When GeSiSe glass (atomic ratio Ge:Si:Se = 29:20:51) is calculated with r2SCAN+D3 (remark: a learned potential made the glass), the E_form is -0.182 eV atom⁻¹.
When GeSiTeSe glass (atomic ratio Ge:Si:Te:Se = 35:16:14.7:34.3) is calculated with r2SCAN+D3 (remark: a learned potential made the glass), the E_form is -0.088 eV atom⁻¹.
We ran r2SCAN+D3 on GeSiSeS glass (atomic ratio Ge:Si:Se:S = 30:10:11.4:48.6) (remark: a learned potential made the glass) and found that its E_form is -0.340 eV atom⁻¹.
When Si–Y–O–N glass (34.4 at.% Si, 1.8 at.% Y, 48.5 at.% O and 15.3 at.% N) is calculated with r2SCAN (remark: a learned potential made the glass), the E_form is -2.422 eV atom⁻¹.
When Si–Al–O glass (27 at.% Si, 7.6 at.% Al and 65.4 at.% O) is calculated with r2SCAN (remark: a learned potential made the glass), the E_form is -2.925 eV atom⁻¹.
When Mg–Si–Al–Ti–O glass (14.2 at.% Mg, 12.6 at.% Si, 8.7 at.% Al, 4 at.% Ti and 60.5 at.% O) is calculated with r2SCAN (remark: a learned potential made the glass), the E_form is -2.992 eV atom⁻¹.
We ran r2SCAN on Si–Mg–O glass (22.5 at.% Si, 16.3 at.% Mg and 61.2 at.% O) (remark: a learned potential made the glass) and found that its E_form is -2.914 eV atom⁻¹.
We ran r2SCAN on amorphous Mg50Si50 oxynitride with 36% N (remark: a learned potential made the glass) and found that its E_form is -2.225 eV atom⁻¹.
We ran r2SCAN+D3 on SbTe3 glass (remark: a learned potential made the glass) and found that its E_form is 0.029 eV atom⁻¹.
When GeAsSe glass (atomic ratio Ge:As:Se = 5:51:44) is calculated with r2SCAN+D3 (remark: a learned potential made the glass), the E_form is 0.000 eV atom⁻¹.
When Si–Mg–Sr–O glass (30.6 at.% Si, 2.1 at.% Mg, 2.1 at.% Sr and 65.3 at.% O) is calculated with r2SCAN (remark: a learned potential made the glass), the E_form is -2.937 eV atom⁻¹.
We ran r2SCAN on Si–Y–O–N glass (26.5 at.% Si, 11.9 at.% Y, 43.1 at.% O and 18.5 at.% N) (remark: a learned potential made the glass) and found that its E_form is -2.566 eV atom⁻¹.
We ran r2SCAN+D3 on SiSbSe glass (atomic ratio Si:Sb:Se = 9:12:79) (remark: a learned potential made the glass) and found that its E_form is -0.119 eV atom⁻¹.
When Al–Si–O–N glass (24.5 at.% Al, 13.8 at.% Si, 56.1 at.% O and 5.5 at.% N) is calculated with r2SCAN (remark: a learned potential made the glass), the E_form is -2.851 eV atom⁻¹.
When Si–Ti–Sc–O–N glass (29.2 at.% Si, 3.5 at.% Ti, 2.1 at.% Sc, 58.7 at.% O and 6.5 at.% N) is calculated with r2SCAN (remark: a learned potential made the glass), the E_form is -2.739 eV atom⁻¹.
We ran r2SCAN+D3 on amorphous Ge20As16Ga15Se28.4S20.6 (remark: a learned potential made the glass) and found that its E_form is -0.284 eV atom⁻¹.
We ran r2SCAN on amorphous Al52Ta35Si8Ti5 oxide (remark: a learned potential made the glass) and found that its E_form is -3.037 eV atom⁻¹.
We ran r2SCAN on Si–Al–O–N glass (30.1 at.% Si, 6.6 at.% Al, 49.3 at.% O and 13.9 at.% N) (remark: a learned potential made the glass) and found that its E_form is -2.456 eV atom⁻¹.
When La–Si–O–N glass (20.3 at.% La, 17.3 at.% Si, 57.5 at.% O and 5 at.% N) is calculated with r2SCAN (remark: a learned potential made the glass), the E_form is -3.219 eV atom⁻¹.
When Al–Si–Y–Sr–O glass (17.1 at.% Al, 16 at.% Si, 2.2 at.% Y, 1.9 at.% Sr and 62.8 at.% O) is calculated with r2SCAN (remark: a learned potential made the glass), the E_form is -3.075 eV atom⁻¹.
We ran r2SCAN on Si–Al–Ti–O glass (25.4 at.% Si, 5.8 at.% Al, 3.1 at.% Ti and 65.7 at.% O) (remark: a learned potential made the glass) and found that its E_form is -2.953 eV atom⁻¹.
When Si–La–O–N glass (28 at.% Si, 7.9 at.% La, 56.4 at.% O and 7.7 at.% N) is calculated with r2SCAN (remark: a learned potential made the glass), the E_form is -2.827 eV atom⁻¹.
We ran r2SCAN on Al–Si–La–O glass (17.2 at.% Al, 12.7 at.% Si, 7.5 at.% La and 62.5 at.% O) (remark: a learned potential made the glass) and found that its E_form is -3.194 eV atom⁻¹.
We ran r2SCAN+D3 on GeTeSe glass (atomic ratio Ge:Te:Se = 25:49.5:25.5) (remark: a learned potential made the glass) and found that its E_form is -0.022 eV atom⁻¹.